According to r2SCAN+SOC, the (110) surface of Ag9Cu [P4/m] (9.0 Å thick film) (remark: doubtful: the cell, or its vacuum, may be too small for this result) has a work function of 4.2 eV. At the rMS-RPBEl level, the (110) surface of Zr5MoRh4 [P4/mmm] (4.7 Å thick film) shows a work function of 3.6 eV. In experiments on ZrAl3 (phase not stated), the work function is 3.31 eV (1400 K, approximate). According to LDA, the (100) surface of D023 ZrAl3 [I4/mmm] (10.0 Å film) has a work function of 4.4 eV. According to PBEsol, the (001) surface of VW5Mo6 [Immm] (13.3 Å thick film) has a work function of 4.7 eV. According to BEEF-vdW, the (100) surface of Sc2Ni6Si [C2/m] (8.3 Å thick film) has a work function of 4.2 eV. According to HSE06, the (100) surface of BaMnFeP2 [I-4m2] (5.7 Å thick film) has a work function of 3.2 eV. According to LDA, the (100) surface of Nb6MoCr [I4/mmm] (11.3 Å thick film) has a work function of 4.3 eV. At the LDA level, a (10-10)-oriented slab of CrGe (thickness ≈ 12 Å, Pb substituted for the outermost Ge) (remark: doubtful) shows a work function of 4.4 eV. As measured, CoSi (P213) has a work function of 4.87 eV (polycrystal). According to PBEsol, the (100) surface of CoSi [Pnma] (10.6 Å thick film) has a work function of 4.9 eV. According to HSE06, the (111) surface of EuPd3 [Pm-3m] (7.1 Å thick film) has a work function of 3.6 eV. According to HSE06, the (100) surface of GdPd2Si [Pnma] (11.0 Å thick film) has a work function of 4.4 eV. At the optPBE-vdW level, the (110) surface of MgTi4Rh5 [P4/mmm] (8.8 Å thick film) shows a work function of 4.4 eV. According to r2SCAN, the (11-20) surface of Ti2Cr2CN3 [R-3m] (5.9 Å thick film) (remark: doubtful) has a work function of 4.0 eV. According to r2SCAN+D3(BJ), a 2D form of HfTaSe [P4/nmm] (N = 2 layers) has a work function of 4.0 eV. At the HSE06 level, the (10-10) surface of ZrIrAs [P-62m] (17.0 Å thick film) shows a work function of 3.6 eV. At the PBEsol level, the (110) surface of ZrRh5In4 [P4/mmm] (9.2 Å film) shows a work function of 4.6 eV. According to r2SCAN+SOC, the (010) surface of WMo [Amm2] (8.9 Å film) has a work function of 4.8 eV. According to r2SCAN+SOC, the (10-10) surface of La3RhIn3Sn2 [P-62m] (19.9 Å thick film) has a work function of 3.2 eV. According to LDA, the (110) surface of Sc2Ag3 [I4/mmm] (4.9 Å thick film) has a work function of 4.1 eV. According to vdW-DF-cx, the (100) surface of Ba8Ca [I4/mmm] (12.8 Å film) has a work function of 0.5 eV. According to PBEsol, a (100)-oriented slab of YRh2Ga2 (thickness t ≈ 8 Å (ordered-cell indices), Zn substitution at the outermost Ga sites) has a work function of 4.2 eV. At the HSE06 level, a (10-10)-oriented slab of SrPt2CuSi2 (thickness t ≈ 11 Å (ordered-cell indices), Pd substitution at the outermost Pt sites) (remark: doubtful) shows a work function of 4.4 eV. According to r2SCAN, the (010) surface of TiNi5 [Cmmm] (15.8 Å thick film) has a work function of 4.5 eV. According to mTASK, the (11-20) surface of LuBiO2 [R-3m] (5.1 Å thick film) has a work function of 2.4 eV. At the MS-PBEl level, the (100) surface of SrLaSi4 [I-4m2] (4.4 Å film) shows a work function of 2.8 eV. Measurements on Co (fcc, Fm-3m) find a work function of 5 eV. At the PBEsol level, the (111) surface of Co [Fm-3m] (8.0 Å thick film) shows a work function of 5.1 eV. According to r2SCAN, the (100) surface of BaAg2In2 [P4/nmm] (9.5 Å film) (remark: doubtful: the cells may differ in a second way, such as a distortion that only some of them made, so their differences needn't come from the stated change) has a work function of 3.5 eV. At the PBEsol level, the (11-20) surface of MoRhCo2 [P3m1] (5.3 Å film) shows a work function of 4.4 eV. At the SOGGA level, the (010) surface of Pd4CuSn [C2/m] (4.3 Å film) shows a work function of 4.7 eV. According to PBEsol, the (10-10) surface of Sc2Fe3Al [P6_3/mmc] (12.9 Å thick film) has a work function of 3.5 eV. According to rev-vdW-DF2, the (11-20) surface of BaCu2In [R-3m] (4.5 Å film) has a work function of 3.2 eV. At the SCAN+rVV10 level, the (110) surface of Y8Ag2Ga [C2/m] (9.8 Å thick film) shows a work function of 3.1 eV.